{"formula": "LaYCrN4", "sg": "P2_1, monoclinic", "xc": "r2SCAN+rVV10", "calculated least direct gap [eV]": 1.86}
{"formula": "Rb2CoPtCl6", "sg": "P4/mmm, tetragonal", "xc": "r2SCAN+U+rVV10", "calculated band gap [eV]": 0.22}
{"formula": "Ba3CaRu2O9", "sg": "P63/mmc", "xc": "DFT (r2SCAN)", "net moment [μB/atom]": 0.00}
{"formula": "LaB2O4Cl", "sg": "C2", "xc": "DFT-PBEsol", "energy of formation [eV/atom]": -2.77}
{"formula": "La4BiO4Br", "sg": "Cmmm", "xc": "r2SCAN, under hydrostatic pressure", "bulk modulus under hydrostatic pressure [GPa]": 64}
{"formula": "NiVCl6", "sg": "R3, rhombohedral", "xc": "PBE+U+D3, of the electrons alone, at long wavelengths", "refractive index": 2.143, "birefringence": 0.267}
{"formula": "ZnFe2Te4", "sg": "I-42m, tetragonal", "xc": "DFT (r2SCAN)", "energy of formation [eV/atom]": -0.14}
{"formula": "NaNbS2", "sg": "P-6m2, hexagonal", "xc": "HSEsol", "energy of formation [eV/atom]": -1.42}
{"formula": "Bi4SnTe7", "sg": "P-3m1, trigonal", "xc": "rev-vdW-DF2", "density [g/cm³]": 7.44, "energy above competing phases [meV/atom]": 4}
{"formula": "MnRuPt8", "sg": "P4/m, tetragonal", "xc": "DFT (r2SCAN)", "calculated band gap [eV]": 0.00}
{"formula": "Li2ZnAl2S5", "sg": "Pna21", "xc": "DFT (r2SCAN)", "net moment [μB/atom]": 0.00}
{"formula": "Ag2SrO2", "sg": "I4_1/amd, tetragonal", "xc": "DFT-PBE", "density [g/cm³]": 6.39, "energy above competing phases [meV/atom]": 44, "cohesive energy [eV/atom]": 3.72}